Within DFT-PBE, a film with its surfaces parallel to the (100) planes of MoTiSi2 (about 8 Å thick (on the ordered crystal's own axes), with Ta for the outermost Ti) is found to have a mean distance to the nearest neighbour of 2.447 Å, a height between the outermost atoms of 6.130 Å and a distance from a replaced site to the nearest atom of the rest of the film of 2.473 Å.
Within PBE+D3, monoclinic InAl3Hg2Se8 (C2) (remark: doubtful: it includes the strain energy of another functional's geometry) is found to have an energy of formation of -0.65 eV/atom.
Zn replacing Na in cubic Li3NaS2 (Fd-3m) (1 in 4) was studied in DFT-r2SCAN (remark: doubtful), where its mean distance from the doped site to its 12 nearest neighbours equals 2.712 Å and its change in volume per atom equals 0.428 %.
Within revPBE+D3(BJ), an isolated sheet of orthorhombic SrH4O3 (Pmc2_1) (1 layer) is found to have an electron affinity of 0.53 eV.
wurtzite BP was studied in DFT-PBE, where its lattice constant a equals 3.200 Å, its lattice constant c equals 5.306 Å, its density equals 2.950 g/cm³, its mean distance to the nearest neighbour equals 1.964 Å and its mean distance from P to its 4 nearest neighbours equals 1.970 Å. In experiments on BP (cubic, F-43m), the density is 2.9 g/cm³ (298 K).
The (110) surface of tetragonal ZnO (P4_2/mnm) (5.9 Å film) was studied in r²SCAN+D3(BJ), where its ionization energy equals 6.58 eV. Experiment gives ZnO (P63mc) an ionisation energy of 7.82 eV (photoemission threshold).
Cd replacing Pb (next to 13 Li and 1 Pb) in orthorhombic Pb2Li7 (Cmmm) (1 in 8) was studied in DFT-PBE, where its density of states within about 0.4 eV of the Fermi level equals 0.225 states/eV per atom.
A neutral Ga vacancy in a sheet of GaTe (under +2.4% of biaxial strain in its plane, 36-atom cell) was studied in DFT (LDA) (remark: doubtful), where its work function equals 5.41 eV.
Within MACE-MPA-0 (machine-learned potential), the neutral C vacancy (site 3 of 5) in rhombohedral TiSi4C5 (R3m) (40-atom cell, from the pure elements) is found to have a defect formation energy of 1.78 eV.
A neutral In interstitial in cubic In2CuO4 (Fd-3m) (28-atom cell) was studied in DFT (LDA) (remark: doubtful), where its density of states within about 0.4 eV of the Fermi level equals 0.215 states/eV per atom and its spin polarisation near the Fermi level equals -51.70 %.
Within DFT-HSE06, CoNiO4 (P2/m) is found to have a net moment of 0.17 μB/atom.
The (11-20) surface of AlB2-type CaGa2 (P6/mmm) (10.8 Å film) was studied in DFT-PBE, where its density of states within about 0.2 eV of the Fermi level equals 0.813 states/eV per atom.
trigonal Si2GeSn (P3m1) was studied in DFT (LDA), where its density of states within about 0.2 eV of the Fermi level equals 0.124 states/eV per atom.
Within DFT-r2SCAN, tetragonal Pd2CaGe2 (I4/mmm) (under -1.5% of biaxial strain in the (001) plane (on the ordered crystal's own axes)) is found to have a density of states within about 0.4 eV of the Fermi level of 0.492 states/eV per atom.
Within SevenNet-0 (machine-learned potential), trigonal GaInCu2O4 (P-3m1) is found to have a volume of 12.8 Å³/atom.
monoclinic Al6TaTi (C2/m) was studied in DFT-PBEsol, where its shortest distance between two atoms equals 2.684 Å.
Within MACE-MPA-0 (machine-learned potential), Sr2SnPbO6 (Fm-3m) is found to have a volume of 14.8 Å³/atom.
monoclinic In3PAsSb (Cm) was studied in DFT-PBE, where its calculated gap between filled and empty levels equals 0.000 eV.
cubic AlSc3N4 (Pm-3m) was studied in DFT-PBEsol, where its highest zone-centre vibration of the computed cell equals 560.3 cm⁻¹ and its energy of mixing from ScN and AlN in the Fm-3m structure equals 125.9 meV/atom.
Within DFT-PBE, the (100) surface of orthorhombic MoWSi4 (Cmmm) (6.7 Å film) is found to have a density of states within about 0.2 eV of the Fermi level of 0.619 states/eV per atom.
Within DFT-PBE, the (010) surface of orthorhombic TiZrSi2 (Pmn2_1) (13.4 Å film) is found to have a work function of 2.60 eV.
Within RPBE, monoclinic NiPt3Fe2 (P2/m) is found to have a density of states within about 0.2 eV of the Fermi level of 0.938 states/eV per atom, a spin polarisation near the Fermi level of -56.61 % and a largest spin moment on one atom of 3.008 μB.
Within DFT-HSE06, an isolated sheet of rhombohedral Sb2Se3 (R-3m) (1 layer) is found to have a calculated smallest direct gap of 1.225 eV. In the lab, bulk Sb2Se3 (Pnma) shows a smallest direct gap of 1.22 eV.
Within DFT-PBE, Pb substituting for Ti in Ti2SeS (Imm2) (1 in 16) is found to have a lattice constant a of 3.390 Å, a lattice constant b of 6.752 Å, a lattice constant c of 5.870 Å, a mean distance from the doped site to its 6 nearest neighbours of 2.787 Å and a change in volume per atom of 4.522 %.